Calculated properties

Formula & Space group & System & Method & Theoretical band gap [eV] & lab value \\
\hline
cubic Cu$_{4}$PdSc & #216 & - & MS2 & 0.00 & - \\
AuBiTe & P213 & (001) surface, 13.8 Å film & PBEsol & 0.00 & - \\
Y2GeAs & Cmcm & (010) surface, 11.1 Å film & PBEsol & 0.00 & - \\
BiTe2Cl4 & P-1 & - & GW (G0W0@r²SCAN) & 2.54 & - \\
InGa2YSc2N6 & Amm2 & - & evGW0@r²SCAN & 0.70 & - \\
monoclinic Ag$_{4}$Ge$_{2}$S$_{4}$TeSe & #8 & - & CAM-B3LYP & 4.18 & - \\
orthorhombic Pt$_{5}$Cr & #65 & - & HSE06 & 0.00 & - \\
LaAgCuGe2 & I-4m2 & (100) surface, 4.3 Å film & HSE06 & 0.00 & - \\
trigonal Zn$_{2}$KRbP$_{2}$ & #164 & (11$\bar{2}$0)-oriented surface, 8.1 Å film & HSE12 & 2.28 & - \\
Ga2 S1 Se1 Te1 (0 1 0) & No. 9 & t$_{film}$ = 6.9 Å & sX-LDA & 1.53 & - \\
tetragonal Cu$_{2}$YSi$_{2}$ & #139 & (100)-oriented surface, 5.9 Å film & HSE06 & 0.00 & - \\
orthorhombic RhScAs & #62 & (001)-oriented surface, 3.7 Å film & r2SCAN & 0.00 & - \\
tetragonal Pt$_{5}$MnP & #123 & - & LDA & 0.00 & - \\
triclinic CdZn$_{3}$Mg$_{4}$S$_{8}$ & #1 & - & r2SCAN & 3.01 & - \\
tetragonal Au$_{2}$Sr$_{4}$N & #139 & (100)-oriented surface, 7.6 Å film & PBEsol & 0.00 & - \\
monoclinic HgRbF$_{2}$Br & #11 & (010)-oriented surface, 9.7 Å film & r2SCAN & 2.95 & - \\
RhPt2 & I41/amd & - & TM & 0.00 & - \\
hexagonal AlPt$_{2}$Y & #194 & (10$\bar{1}$0)-oriented surface, 11.2 Å film & GAM & 0.00 & - \\
Au4As4SeS3 & P1 & - & HSE06+D3 & 0.93 & - \\
Cs2CuAuCl6 & I4/mmm & (100) surface, 7.1 Å film & HSE06 & 2.03 & - \\
hexagonal TiZr$_{2}$N$_{3}$ & #190 & - & PBEsol & 0.00 & - \\
trigonal Ni$_{2}$TiSi$_{6}$ & #164 & - & HSE06 & 0.00 & - \\
tetragonal Al$_{4}$Fe$_{5}$Si & #123 & (110)-oriented surface, 8.0 Å film & vdW-DF2 & 0.00 & - \\
tetragonal AgSrTeF & #129 & (100)-oriented surface, 10.7 Å film & HISS & 1.61 & - \\
cubic Co$_{2}$MnTa & #225 & - & HISS & 0.00 & - \\
monoclinic InPdCa$_{4}$ & #15 & (110)-oriented surface, 14.5 Å film & HSE06 & 0.00 & - \\
trigonal Ti$_{2}$CeO$_{6}$ & #162 & (11$\bar{2}$0)-oriented surface, 10.1 Å film & HSE12 & 4.33 & bulk Ti2CeO6 (C2/m): band gap 2.7 eV \\
orthorhombic InRh$_{3}$Mg$_{2}$ & #65 & (010)-oriented surface, 13.2 Å film & r²SCAN+D3(BJ) & 0.00 & - \\
orthorhombic In$_{4}$PdLa & #63 & (110)-oriented surface, 4.4 Å film & r2SCAN & 0.00 & - \\
tetragonal Li$_{2}$GeF$_{6}$ (lithium hexafluorogermanate) & #136 & (001)-oriented surface, 8.8 Å film & HISS & 9.99 & - \\
rhombohedral Cu$_{2}$NiBa & #166 & (11$\bar{2}$0)-oriented surface, 8.3 Å film & HISS & 0.00 & - \\
monoclinic Cu$_{2}$AgCo$_{3}$ & #6 & - & r²SCAN+rVV10 & 0.00 & - \\